Calculated properties

At the r²SCAN level, triclinic Sc6Si10O29 (space group P-1, no. 2) shows a mean atomic volume of 11.5 Å³/atom.

At the r²SCAN+rVV10 level, orthorhombic Tl2SmCl5 (space group Pnma, no. 62) shows a mean atomic volume of 27.4 Å³/atom.

At the HSE06+D3 level, rhombohedral BiGa2Te2 (space group R3m, no. 160) shows a mean atomic volume of 30.0 Å³/atom.

At the r²SCAN level, cubic PdP3 (space group Im-3, no. 204) shows a mean atomic volume of 17.1 Å³/atom.